Computed values

the reaction Pt(acac)2(g) + Si2H6(g) → Pt(s) + 2 SiH3OC(CH3)(CHC(CH3)(O))(g), acac: acetylacetonate by rev-vdW-DF2 (remark: this method missed its lab check, putting depositions too far uphill) → ΔE_rxn (electronic) -2.07 eV, reaction free energy at 200 °C with each gas at 1 bar -2.13 eV, reaction free energy at 300 °C with each gas at 1 bar -2.15 eV, reaction free energy at 400 °C with each gas at 1 bar -2.17 eV
solid tungsten formation via WBr5(g) + 5/2 HCHO(g) → W(s) + 5/2 CO(g) + 5 HBr(g) by RPBE//rev-vdW-DF2 (remark: this method missed its lab check, putting depositions too far uphill) → ΔE_rxn (electronic) 1.63 eV, reaction free energy at 200 °C with each gas at 1 bar -1.40 eV, reaction free energy at 300 °C with each gas at 1 bar -1.93 eV, reaction free energy at 400 °C with each gas at 1 bar -2.46 eV
the reaction Ru(cymene)(chd)(g) + 21/2 CH3OH(g) → Ru(s) + 21/2 CO(g) + 16 CH4(g), chd: 1,3-cyclohexadiene, cymene: p-cymene by r2SCAN+rVV10//rev-vdW-DF2 (remark: this method missed its lab check, putting depositions too far uphill) → ΔE_rxn (electronic) 0.95 eV, reaction free energy at 200 °C with each gas at 1 bar -10.82 eV, reaction free energy at 300 °C with each gas at 1 bar -12.92 eV, reaction free energy at 400 °C with each gas at 1 bar -15.00 eV